Simulation summary

With r2SCAN+U, we obtain for NiZnSr3O6 [R-3c, no. 167] an electron effective mass m_n* (density of states) of 22 m_0, a N_c at room temperature of 2.6e+21 per cm³, an E_CB2 − E_CB1 of 0.00 eV, an effective mass of a hole (m*_h) of 2.8 m_0, a density of states effective mass of holes of 8.4 m_0 and a VB effective density of states at room temperature of 6.1e+20 per cm³. With r2SCAN meta-GGA, we obtain for NpLaLi2O2Te2 [P4mm, no. 99] an electron effective mass m_n* (density of states) of 1.5 m_0, a N_c at room temperature of 4.8e+19 per cm³, a separation between the lowest conduction band and the next one of the same spin of 0.03 eV, an effective mass of a hole (m*_h) of 20 m_0, a density of states effective mass of holes of 16 m_0 and a VB effective density of states at room temperature of 1.7e+21 per cm³. With r2SCAN meta-GGA, we obtain for EuNa4Ge2S6 [C2, no. 5] an electron effective mass m_n* (density of states) of 1.5 m_0, a N_c at room temperature of 4.6e+19 per cm³, a separation between the lowest conduction band and the next one of the same spin of 0.04 eV, a separation between the spin-up and spin-down conduction band minima of 0.00 eV, a density of states effective mass of holes of 33 m_0 and a VB effective density of states at room temperature of 4.8e+21 per cm³. Calculations on AuBiRbCl6 [C2, no. 5] with r2SCAN+rVV10 yield an electron effective mass m_n* (density of states) of 7.8 m_0, a N_c at room temperature of 5.5e+20 per cm³, a separation between the lowest conduction band and the next one of the same spin of 2.47 eV, an effective mass of a hole (m*_h) of 20 m_0, a density of states effective mass of holes of 13 m_0 and a VB effective density of states at room temperature of 1.1e+21 per cm³. With r2SCAN meta-GGA, we obtain for ordered BeTe0.5Se0.5 [I-42d, no. 122] an electron effective mass m_n* (density of states) of 0.85 m_0, a N_c at room temperature of 2e+19 per cm³, an E_CB2 − E_CB1 of 0.00 eV, an effective mass of a hole (m*_h) of 0.58 m_0, a density of states effective mass of holes of 0.78 m_0 and a VB effective density of states at room temperature of 1.7e+19 per cm³. With r2SCAN meta-GGA, we obtain for PdTl2Na2O6 [C2/m, no. 12] an electron effective mass m_n* (density of states) of 0.50 m_0, a N_c at room temperature of 8.8e+18 per cm³, an E_CB2 − E_CB1 of 0.74 eV, an effective mass of a hole (m*_h) of 2.6 m_0, a density of states effective mass of holes of 5.2 m_0 and a VB effective density of states at room temperature of 3e+20 per cm³. With r2SCAN meta-GGA, we obtain for SnZnAcH [P3m1, no. 156] an electron effective mass m_n* (density of states) of 1.7 m_0, a N_c at room temperature of 5.5e+19 per cm³, an E_CB2 − E_CB1 of 1.09 eV, an effective mass of a hole (m*_h) of 0.14 m_0, a density of states effective mass of holes of 0.26 m_0 and a VB effective density of states at room temperature of 3.3e+18 per cm³. Calculations on Hg4OF6 [P63mc] with r2SCAN meta-GGA yield an electron effective mass m_n* (density of states) of 0.23 m_0, a N_c at room temperature of 2.8e+18 per cm³, an E_CB2 − E_CB1 of 3.40 eV, an effective mass of a hole (m*_h) of 4.7 m_0, a density of states effective mass of holes of 6.5 m_0 and a VB effective density of states at room temperature of 4.1e+20 per cm³. With r2SCAN+rVV10, we obtain for ZnYKCl6 [P-31c, no. 163] an electron effective mass m_n* (density of states) of 2.0 m_0, a N_c at room temperature of 7e+19 per cm³, an E_CB2 − E_CB1 of 0.00 eV, an effective mass of a hole (m*_h) of 9.4 m_0, a density of states effective mass of holes of 15 m_0 and a VB effective density of states at room temperature of 1.5e+21 per cm³. Calculations on Cs2KCmI6 [Fm-3m, no. 225] with r2SCAN+rVV10 yield an electron effective mass m_n* (density of states) of 16 m_0, a N_c at room temperature of 1.6e+21 per cm³, a separation between the lowest conduction band and the next one of the same spin of 0.09 eV, a separation between the spin-up and spin-down conduction band minima of 0.71 eV, an effective mass of a hole (m*_h) of 1.7 m_0 and a density of states effective mass of holes of 6.5 m_0. Calculations on OsRb3H7 [Fmm2, no. 42] with r2SCAN meta-GGA yield an electron effective mass m_n* (density of states) of 1.2 m_0, a N_c at room temperature of 3.2e+19 per cm³, an E_CB2 − E_CB1 of 0.18 eV, an effective mass of a hole (m*_h) of 24 m_0, a density of states effective mass of holes of 30 m_0 and a VB effective density of states at room temperature of 4.1e+21 per cm³. With r2SCAN+rVV10, we obtain for CaBaSiS4 [P2_1/m, no. 11] an electron effective mass m_n* (density of states) of 0.86 m_0, a N_c at room temperature of 2e+19 per cm³, an E_CB2 − E_CB1 of 0.75 eV, an effective mass of a hole (m*_h) of 1.2 m_0, a density of states effective mass of holes of 1.8 m_0 and a VB effective density of states at room temperature of 6.1e+19 per cm³. Calculations on Mo3LiRbO10 [Pnma, no. 62] with r2SCAN meta-GGA yield an electron effective mass m_n* (density of states) of 9.9 m_0, a N_c at room temperature of 7.9e+20 per cm³, an E_CB2 − E_CB1 of 0.00 eV, an effective mass of a hole (m*_h) of 6.3 m_0, a density of states effective mass of holes of 5.3 m_0 and a VB effective density of states at room temperature of 3e+20 per cm³. With r2SCAN meta-GGA, we obtain for CrBaTeO6 [C2, no. 5] an electron effective mass m_n* (density of states) of 17 m_0, a N_c at room temperature of 1.8e+21 per cm³, a separation between the lowest conduction band and the next one of the same spin of 1.32 eV, an effective mass of a hole (m*_h) of 7.8 m_0, a density of states effective mass of holes of 8.2 m_0 and a VB effective density of states at room temperature of 5.8e+20 per cm³. With r2SCAN+rVV10, we obtain for Fr2KAmCl6 [Fm-3m] an electron effective mass m_n* (density of states) of 5.3 m_0, a N_c at room temperature of 3.1e+20 per cm³, a separation between the lowest conduction band and the next one of the same spin of 3.10 eV, a separation between the spin-up and spin-down conduction band minima of 2.56 eV, an effective mass of a hole (m*_h) of 33 m_0 and a density of states effective mass of holes of 12 m_0. Calculations on AgCs2AsI6 [Fm-3m, no. 225] with r2SCAN+rVV10 yield an electron effective mass m_n* (density of states) of 0.47 m_0, a N_c at room temperature of 8e+18 per cm³, an E_CB2 − E_CB1 of 2.47 eV, an effective mass of a hole (m*_h) of 0.34 m_0, a density of states effective mass of holes of 0.99 m_0 and a VB effective density of states at room temperature of 2.5e+19 per cm³. Calculations on TiCoF6 [C2/m, no. 12] with r2SCAN+U yield an electron effective mass m_n* (density of states) of 10 m_0, a N_c at room temperature of 8e+20 per cm³, a separation between the lowest conduction band and the next one of the same spin of 0.03 eV, an effective mass of a hole (m*_h) of 17 m_0, a density of states effective mass of holes of 14 m_0 and a VB effective density of states at room temperature of 1.3e+21 per cm³. With r2SCAN meta-GGA, we obtain for TcBa2K3O6 [C2/m, no. 12] an electron effective mass m_n* (density of states) of 6.5 m_0, a N_c at room temperature of 4.2e+20 per cm³, a separation between the lowest conduction band and the next one of the same spin of 0.77 eV, an effective mass of a hole (m*_h) of 5.9 m_0, a density of states effective mass of holes of 5.7 m_0 and a VB effective density of states at room temperature of 3.4e+20 per cm³. With r2SCAN meta-GGA, we obtain for Cu2SrF8 [I422, no. 97] an electron effective mass m_n* (density of states) of 10 m_0, a N_c at room temperature of 8.2e+20 per cm³, an E_CB2 − E_CB1 of 0.04 eV, an effective mass of a hole (m*_h) of 8.8 m_0, a density of states effective mass of holes of 10 m_0 and a VB effective density of states at room temperature of 8e+20 per cm³. Calculations on BaSrSnSe4 [Ama2] with r2SCAN+rVV10 yield an electron effective mass m_n* (density of states) of 0.67 m_0, a N_c at room temperature of 1.4e+19 per cm³, an E_CB2 − E_CB1 of 0.16 eV, an effective mass of a hole (m*_h) of 1.3 m_0, a density of states effective mass of holes of 1.8 m_0 and a VB effective density of states at room temperature of 6.2e+19 per cm³. With r2SCAN meta-GGA, we obtain for ScCs3F6 [P2_1/c, no. 14] an electron effective mass m_n* (density of states) of 0.49 m_0, a N_c at room temperature of 8.5e+18 per cm³, an E_CB2 − E_CB1 of 0.39 eV, an effective mass of a hole (m*_h) of 21 m_0, a density of states effective mass of holes of 18 m_0 and a VB effective density of states at room temperature of 1.9e+21 per cm³. With r2SCAN+rVV10, we obtain for Rb2Na2PuSe4 [C2/m] an electron effective mass m_n* (density of states) of 9.3 m_0, a N_c at room temperature of 7.1e+20 per cm³, a separation between the lowest conduction band and the next one of the same spin of 0.05 eV, an effective mass of a hole (m*_h) of 5.4 m_0, a density of states effective mass of holes of 7.1 m_0 and a VB effective density of states at room temperature of 4.7e+20 per cm³. With r2SCAN+rVV10, we obtain for cotunnite-type SnCl2 [Pnma, no. 62] an electron effective mass m_n* (density of states) of 2.2 m_0, a N_c at room temperature of 8.3e+19 per cm³, an E_CB2 − E_CB1 of 0.00 eV, an effective mass of a hole (m*_h) of 1.6 m_0, a density of states effective mass of holes of 2.5 m_0 and a VB effective density of states at room temperature of 1e+20 per cm³. With r2SCAN meta-GGA, we obtain for NpPa3Rb4O12 [Im-3m, no. 229] an electron effective mass m_n* (density of states) of 22 m_0, a N_c at room temperature of 2.7e+21 per cm³, a separation between the lowest conduction band and the next one of the same spin of 0.18 eV, a density of states effective mass of holes of 20 m_0, a VB effective density of states at room temperature of 2.3e+21 per cm³ and an energy separation to the next valence band of the same spin of 0.43 eV. With r2SCAN+rVV10, we obtain for C14H18Cl4 [P2_1/c, no. 14] an electron effective mass m_n* (density of states) of 8.5 m_0, a N_c at room temperature of 6.2e+20 per cm³, an E_CB2 − E_CB1 of 0.00 eV, an effective mass of a hole (m*_h) of 17 m_0, a density of states effective mass of holes of 8.8 m_0 and a VB effective density of states at room temperature of 6.5e+20 per cm³. With r2SCAN meta-GGA, we obtain for PbAsO2Cl [P2_12_12_1, no. 19] an electron effective mass m_n* (density of states) of 1.9 m_0, a N_c at room temperature of 6.3e+19 per cm³, an E_CB2 − E_CB1 of 0.04 eV, an effective mass of a hole (m*_h) of 5.6 m_0, a density of states effective mass of holes of 7.4 m_0 and a VB effective density of states at room temperature of 5e+20 per cm³. Calculations on RbMgPuTe3 [P21/m] with r2SCAN+rVV10 yield an electron effective mass m_n* (density of states) of 10 m_0, a N_c at room temperature of 8.5e+20 per cm³, a separation between the lowest conduction band and the next one of the same spin of 0.00 eV, an effective mass of a hole (m*_h) of 0.75 m_0, a density of states effective mass of holes of 2.6 m_0 and a VB effective density of states at room temperature of 1.1e+20 per cm³. With r2SCAN+rVV10, we obtain for K2SnBr4 [P21212] an electron effective mass m_n* (density of states) of 1.6 m_0, a N_c at room temperature of 5.2e+19 per cm³, an E_CB2 − E_CB1 of 0.00 eV, an effective mass of a hole (m*_h) of 1.3 m_0, a density of states effective mass of holes of 1.5 m_0 and a VB effective density of states at room temperature of 4.8e+19 per cm³. Calculations on Ba3GeO4 [Pmn21] with r2SCAN meta-GGA yield an electron effective mass m_n* (density of states) of 2.2 m_0, a N_c at room temperature of 8e+19 per cm³, an E_CB2 − E_CB1 of 0.00 eV, an effective mass of a hole (m*_h) of 1.0 m_0, a density of states effective mass of holes of 1.8 m_0 and a VB effective density of states at room temperature of 5.9e+19 per cm³. Calculations on CrMnRbF6 [P312, no. 149] with r2SCAN+U yield an electron effective mass m_n* (density of states) of 12 m_0, a N_c at room temperature of 1e+21 per cm³, a separation between the lowest conduction band and the next one of the same spin of 0.02 eV, a separation between the spin-up and spin-down conduction band minima of 0.91 eV, a density of states effective mass of holes of 30 m_0 and a VB effective density of states at room temperature of 4.2e+21 per cm³. Calculations on FrRbAu4P2 [I-4m2] with r2SCAN+rVV10 yield an electron effective mass m_n* (density of states) of 0.47 m_0, a N_c at room temperature of 8e+18 per cm³, an E_CB2 − E_CB1 of 0.14 eV, an effective mass of a hole (m*_h) of 0.81 m_0, a density of states effective mass of holes of 3.4 m_0 and a VB effective density of states at room temperature of 1.6e+20 per cm³. Calculations on Ca5As3O12F [P-1, no. 2] with r2SCAN meta-GGA yield an electron effective mass m_n* (density of states) of 0.50 m_0, a N_c at room temperature of 8.9e+18 per cm³, an E_CB2 − E_CB1 of 1.43 eV, an effective mass of a hole (m*_h) of 22 m_0, a density of states effective mass of holes of 13 m_0 and a VB effective density of states at room temperature of 1.2e+21 per cm³.